Calculated properties

Calculations on the nitrogen-niobium pair (N_O–Nb_Hf) in m-hafnia (charge +1, spin 1/2, on the O site with 3 Hf at a mean 2.08 Å, about C1 symmetry) with DD-PBE0 on HSE06 geometries (remark: this charge is never the stable one) yield a sum of Hf atomic spin populations of 0.00 electrons, a sum of N atomic spin populations of 0.83 electrons, a sum of Nb atomic spin populations of -0.02 electrons and a sum of O atomic spin populations of 0.20 electrons.